First-principles data

## TiTa<sub>4</sub>Fe<sub>5</sub> intermetallic (P4/mmm)
LDA results
net magnetic moment: 0.3 μB/atom

## Cr<sub>2</sub>BiTe<sub>6</sub> (chromium bismuth telluride) (P-31m), opposite spins on successive (0001) layers
HLE17 results
net magnetic moment: 0.0 μB/atom

## Mn2Co3Ge (P63/mmc)
HISS results
net magnetic moment: 2.2 μB/atom

## BaTi<sub>2</sub>GaO<sub>6</sub> (barium titanium gallium oxide) (Cm)
MS-PBEl results
net magnetic moment: 0.1 μB/atom